TaWTe4 in Pmn2_1 was studied in r2SCAN+D4, where its bulk modulus equals 46 GPa.
The v(In)^{0} defect in InTaS2 in P-6m2 was studied in r2SCAN+rVV10, where its vacancy-induced Δμ_tot equals 0.00 Bohr magnetons.